DFT results

Zr$_{3}$Ga (Pm$\bar{3}$m) / DFT-r2SCAN / density: 6.96 g/cm³ / cohesive energy: 5.33 eV/atom / states at Fermi level: 0.64 per eV per atom